{"compound": "hydrogenated a-SiCN containing 39 atom % H (Si36N22C28H54 supercell)", "system": "reaction Si-CH3 + H2S → Si-SH + CH4 of one molecule with one Si-CH3 bond, at one 1.87 Å bond picked for a low product, with the attacked Si bonded to 2 N and 2 C, and the leaving C to 3 H and 1 Si at angles of 109°, 110° and 114° to the bond, with the molecule beside it, before it reacts", "method": "r2SCAN+rVV10", "remark": "the glass is a bond-switching model", "Bader charge on the attacked Si atom [e]": 2.90, "Bader charge of the leaving carbon [e]": -0.73, "net atomic charge of the molecule's S from Bader analysis [e]": 0.08, "net atomic charge of the transferred H from Bader analysis [e]": -0.02}